{"formula": "H₂ adsorbed on silicon (100)-(2×1) with one OH and one H on every dimer, the OH groups lined up on the same side of the row", "case": "coverage 0.85 per nm², intact", "xc": "rev-vdW-DF2//r2SCAN+rVV10", "remark": "not checked against measurements", "energy of adsorption, negative when adsorption is favorable [eV]": -0.07}
{"formula": "H2 adsorbed on Ru(0001) precovered with 5.9 I per nm²", "case": "1.02 nm² cell", "xc": "rev-vdW-DF2", "remark": "this method missed its lab check on clean surfaces", "Ead (negative = bound) [eV]": -0.50}
{"formula": "CO2 adsorbed on Sc/Si-terminated ScSi(010) (axes c < a < b)", "xc": "r2SCAN+rVV10//rev-vdW-DF2", "remark": "the same calculation in rev-vdW-DF2 missed its lab check; the program warned about an electronic state", "Ead (negative = bound) [eV]": -2.44, "reaction energy to form it from the gases H₂O, CH₄ and H₂ [eV]": -0.11}
{"formula": "Ti(NEt2)4 adsorbed on hydroxylated α-Al2O3(0001), with 15.3 bridging OH per nm²", "case": "coverage 0.73 per nm², intact", "xc": "HSE06-D3//r2SCAN+rVV10", "remark": "not checked against measurements", "energy of adsorption, negative when adsorption is favorable [eV]": -1.32}
{"formula": "NMe3 adsorbed on bare NiAl(110)", "case": "coverage 1.08 per nm², intact", "xc": "vdW-DF2", "remark": "the same calculation in r2SCAN+rVV10 missed its lab check", "energy of adsorption, negative when adsorption is favorable [eV]": -0.74}
{"formula": "SiH4 adsorbed on bare TiN(100)", "case": "coverage 0.86 per nm², intact", "xc": "r2SCAN+rVV10", "remark": "this method missed its lab check", "energy of adsorption, negative when adsorption is favorable [eV]": -0.84}
{"formula": "MoCl₅/AlN(0001) with NH₂ and NH₃ on the top-layer Al atoms in a 3:1 ratio", "case": "coverage 1.00 per nm², intact", "xc": "r2SCAN+rVV10", "remark": "not checked against measurements; the gap nearly closes, so it's sensitive to the cell and method; the slab has an unscreened polarization field; at best metastable, as a reacted form is lower in r2SCAN+rVV10", "energy of adsorption, negative when adsorption is favorable [eV]": -0.70}
{"formula": "SiMe3(NHSiMe3) adsorbed on β-Si3N4(0001) with 6.0 F and 6.0 NH per nm²", "case": "coverage 0.67 per nm², intact", "xc": "HSE06-D3//r2SCAN+rVV10", "remark": "not checked against measurements", "energy of adsorption, negative when adsorption is favorable [eV]": -0.67}
{"formula": "AlCl adsorbed on Al/Sc-terminated Al3Sc(111)", "xc": "RPBE//rev-vdW-DF2", "remark": "the same calculation in rev-vdW-DF2 missed its lab check", "Ead (negative = bound) [eV]": -1.80, "formation energy relative to Al(s), HCl(g) and H₂(g) [eV]": -1.46}
{"formula": "CH3N(CH3)CH2C(CH3)O adsorbed on Ni/Si-terminated NiSi(111) precovered with 10.4 O per nm²", "case": "1.16 nm² cell", "xc": "r2SCAN+rVV10//rev-vdW-DF2", "remark": "the same calculation in rev-vdW-DF2 missed its lab check on clean surfaces; the surface itself rearranges; the layer rearranges into a lower form than its reference; the layer has a lower arrangement that the search missed; the search may have missed a lower arrangement of the layer; may include a further rebuilding of the surface", "Ead (negative = bound) [eV]": -3.62, "adsorption energy difference from the bare surface (positive if weaker) [eV]": -0.45}
{"formula": "H₂S adsorbed on the hydroxylated monoclinic HfO₂ (1̄11) surface (2.3 terminal OH/nm² and 2.3 bridging OH/nm²)", "case": "coverage 0.76 per nm², intact", "xc": "ωB97M-V//r2SCAN+rVV10", "remark": "not checked against measurements", "energy of adsorption, negative when adsorption is favorable [eV]": -0.89}
{"formula": "TiF₄/H/Si₀.₅Ge₀.₅(100)-(2×1) with 1 ML H, i.e. one H per surface dimer atom", "case": "coverage 0.82 per nm², intact", "xc": "HSE06-D3//r2SCAN+rVV10", "remark": "not checked against measurements; one random arrangement of the alloy", "energy of adsorption, negative when adsorption is favorable [eV]": -0.43}
{"formula": "SiH(NMe2)3 adsorbed on amorphous SiO2 with 4.1 OH per nm²", "case": "coverage 0.69 per nm², intact", "xc": "RPBE-D3//r2SCAN+rVV10", "remark": "the same calculation in r2SCAN+rVV10 missed its lab check; one small patch, and a learned potential made the glass; the surface is metastable, as it has a lower form", "energy of adsorption, negative when adsorption is favorable [eV]": -1.24}
{"formula": "C₂H₂/Rh(111)", "xc": "RPBE//rev-vdW-DF2", "remark": "the same calculation in rev-vdW-DF2 missed its lab check", "Ead (negative = bound) [eV]": -2.10, "E_f (vs. CH₄(g), H₂(g)) [eV]": 2.44}
{"formula": "TaF5 adsorbed on a free monolayer of MoS2", "case": "coverage 0.72 per nm², intact", "xc": "rev-vdW-DF2//r2SCAN+rVV10", "remark": "not checked against measurements; counts from the monomer, though the vapour can be largely dimers", "energy of adsorption, negative when adsorption is favorable [eV]": -0.40}
{"formula": "MoF₆ on NH-precovered Mo(110) (10.7 NH/nm²)", "case": "1.12 nm² cell", "xc": "RPBE//rev-vdW-DF2", "remark": "the same calculation in rev-vdW-DF2 missed its lab check on clean surfaces", "Ead (negative = bound) [eV]": -1.52, "adsorption energy difference from the bare surface (positive if weaker) [eV]": -0.06}
{"formula": "HfCl4 adsorbed on fluorinated bixbyite In2O3(111), with 3.4 bridging F per nm²", "case": "coverage 0.56 per nm², intact", "xc": "HSE06-D3//r2SCAN+rVV10", "remark": "not checked against measurements; a bond of the surface opens", "energy of adsorption, negative when adsorption is favorable [eV]": -2.93}
{"formula": "HfCp2Cl2 adsorbed on diamond(100)-(2×1), with one H on each dimer atom", "case": "coverage 0.99 per nm², intact", "xc": "r2SCAN+rVV10", "remark": "not checked against measurements", "energy of adsorption, negative when adsorption is favorable [eV]": -0.65}
{"formula": "(2,4-dimethylpentadienyl)(ethylcyclopentadienyl)ruthenium adsorbed on bare Cu(111)", "case": "coverage 0.67 per nm², intact", "xc": "rev-vdW-DF2", "remark": "the same calculation in r2SCAN+rVV10 missed its lab check", "energy of adsorption, negative when adsorption is favorable [eV]": -0.88}
{"formula": "Mo(NMe2)4 adsorbed on bare α-MoO3(010)", "case": "coverage 0.77 per nm², intact", "xc": "RPBE-D3//r2SCAN+rVV10", "remark": "not checked against measurements; electrons probably enter the slab's conduction band, so it's sensitive to the cell and method", "energy of adsorption, negative when adsorption is favorable [eV]": -2.37}
{"formula": "SiClI3 adsorbed on Si-terminated HfSi(210) (axes b < c < a)", "xc": "r2SCAN+rVV10//rev-vdW-DF2", "remark": "the same calculation in rev-vdW-DF2 missed its lab check; an adsorbate has partly split; a pose with a barely broken bond is lower; some starts fell apart, so it may be short-lived", "Ead (negative = bound) [eV]": -2.85, "energy of formation from HCl(g), SiH₄(g), HI(g) and H₂(g) [eV]": -5.71}
{"formula": "SiBrI₃(ads) on hex. MoSi₂(101̄1) (Si-term.)", "xc": "RPBE//rev-vdW-DF2", "remark": "the same calculation in rev-vdW-DF2 missed its lab check", "Ead (negative = bound) [eV]": 0.32, "energy of formation from HBr(g), SiH₄(g), HI(g) and H₂(g) [eV]": -2.07}
{"formula": "atomic N adsorbed on bare Ni(111)", "case": "coverage 1.20 per nm²", "xc": "RPBE", "remark": "the same calculation in r2SCAN+rVV10 missed its lab check", "energy of adsorption, negative when adsorption is favorable [eV]": -4.94, "adsorption energy using one-half the total energy of free N₂ as the zero [eV]": 0.12}
{"formula": "trisilylamine adsorbed on fluorinated wurtzite ZnO(10-10), with 11.9 F per nm²", "case": "coverage 0.75 per nm², intact", "xc": "RPBE-D3//r2SCAN+rVV10", "remark": "not checked against measurements; the surface is metastable, as it has a lower form; a bond of the surface opens", "energy of adsorption, negative when adsorption is favorable [eV]": -0.88}